Simulation summary

compound & space group & theory & result \\
\hline
Ga3Sc9O2 & #164 & r2SCAN & K_0 94 GPa \\
Mo2InCaO8 & #82 & r2SCAN+U shifted to the HSE06 gap & calculated absorption onset relative to the band gap 0.01 eV; E_onset (direct absorption, α = 10/μm) 1.94 eV; coefficient of direct absorption for 589 nm light 7.8 per μm; photovoltaic efficiency limit of a 0.5 μm film from direct optical transitions 21.2 % \\
CdCa2SrF8 & #47 & r2SCAN & formation energy relative to the convex hull 13 meV atom⁻¹; cohesive energy E_c 4.96 eV/atom; density 4.27 g/cm³ \\
YRhSi & Pnma & r2SCAN & calculated band gap E_g 0.0 eV \\
TiNbMoPd & P4mm & r2SCAN & CIE 1976 lightness 83; a* value -3; CIELAB yellow-blue coordinate b* 2; C* value in CIELAB color space 4 \\
C10H8Cl3NOS & P-1 & r2SCAN+rVV10 & energy separation ΔE to the next valence band 0.00 eV \\
Ac5NaS8 & #82 & HSE06 & calculated band gap E_g 3.1 eV \\
Pd8AuAl2 & Immm & r2SCAN & σ_abs/V for a small spherical nanoparticle in water at λ = 400–700 nm 18 μm²/μm³; σ_abs/V for a small spherical nanoparticle in water at λ = 700–1350 nm 4.5 μm²/μm³ \\
Ag3PSe4 & #121 & r2SCAN+rVV10 & m*_DOS (electrons) 0.12 m0; effective density of states in the conduction band at 300 K 1e+18 cm^-3; CB1–CB2 separation 1.50 eV; effective mass of a hole (m*_h) 0.89 m0; valence band DOS mass 3.1 m0; valence-band effective DOS at 300 K 1.3e+20 cm^-3 \\
C2H4Cl2 & #62 & r2SCAN+rVV10 & EFG tensor eigenvalue V_zz for Cl 35.7 ×10²¹ V/m²; EFG asymmetry parameter η at the Cl site 0.06; modulus of the chlorine nuclear quadrupole coupling e²Qq/h 70.5 MHz; highest Cl NQR frequency 35.2 MHz \\
FeMn5Nb6 & #71 & r2SCAN & electronic DOS at the Fermi energy 0.43 per eV per atom \\
Ru4Ta3Sc & #47 & r2SCAN & reflectance at 450 nm 54 %; reflectance at 550 nm 52 %; reflectance at 633 nm 49 %; reflectance at 650 nm 48 % \\